DFT results

When the reaction Hf* + 4 F* + 4 SiBr4(g) → Hf vacancy + HfBr4(g) + 4 SiFBr3(g) at a top Hf atom (originally bonded to 6 F; already out on the surface, 6.3 Å from its lattice site) on fluorinated m-HfO2(-111), F areal density 18.3 × 10¹⁴ cm⁻² (on a reconstructed surface, cell area 1.31 nm²) is calculated with r²SCAN+rVV10 (remark: this method missed its lab check on which materials etch; the surface has many rebuilt forms, and lower ones may exist; the surface is metastable, as it has a lower form), the net reaction energy per atom removed is 1.16 eV.

When As_N–Mn_Ga in wurtzite GaN (charge 0, spin 2, about C3v symmetry, nucleus: Ga with 4 N at 1.94 to 2.01 Å, 4.55 Å from the atom with the most spin) is calculated with r²SCAN on HSE06 geometries (remark: the isotropic part lacks core polarization; in a test radical the isotropic part was over 25% off the all-electron value), the ⁶⁹Ga isotropic hyperfine coupling is 5.37 MHz and the axial hyperfine coupling constant b of ⁶⁹Ga (with A∥ = a + 2b) is 0.33 MHz.